DFT results

Within r²SCAN, In$_3$AlGa$_2$P$_5$Bi (space group Cm, monoclinic) (remark: doubtful: the gap is so narrow that the bands may be inverted) is found to have an electron effective mass m* of 0.07 m₀.
Within revTPSS, BaRh$_2$GeAs (space group Fmm2, orthorhombic) is found to have a theoretical VBM–CBM gap of 0.00 eV.
Within HSE06, Cu$_3$TaS$_2$Te$_2$ (space group Cmm2, orthorhombic) (under uniaxial strain of +1.5% in the [010] direction) is found to have a theoretical direct gap E$_g$,dir of 2.552 eV.
ordered Ga$_{0.4}$Al$_{0.6}$As (space group Cm, monoclinic) (at 4 GPa) was studied in HISS+SOC, where its theoretical VBM–CBM gap equals 2.14 eV.